Calculated properties

[DFT (LDA)] AgHfZn (I4mm), (110) facet, 10.8 Å thin film: calculated electronic band gap = 0.00 eV
[HSE03] Al3Ta5 (Fmmm), hafnium atom occupying a tantalum lattice site (Hf_{Ta}) (14-fold site), 1 in every 20 substituted: electronic density of states near the Fermi level (within about 0.4 eV) = 0.424 states/eV per atom
[PBEsol+D3(BJ)] SrMgCu10 (Pmmm), Ag substituting for Cu (site 4 of 5), 1 in 40: electronic density of states near the Fermi level (within about 0.4 eV) = 0.340 states/eV per atom
[BLYP] IrMg2Zn2 (C2/c), (001) facet, 13.2 Å thin film: E_vac − E_F = 2.96 eV
[EV93] Hg2Zn2SeTe3 (P3m1), (11-20) surface, 4.4 Å film: VBM depth below vacuum = 5.13 eV
[DFT-HSE06] NiAs-type CuSn, platinum atom occupying a tin lattice site (Pt_{Sn}), 1 in every 16 substituted (remark: doubtful: it includes the strain energy of another functional's geometry): energy of substitution = 0.42 eV
[DFT-r2SCAN] Al4Cu4Mo3 (Cm): electronic density of states near the Fermi level (within about 0.4 eV) = 0.476 states/eV per atom
[DFT (LDA)] MgTe (Pmmn), (010) facet, 21.0 Å thin film: VBM depth below vacuum = 5.89 eV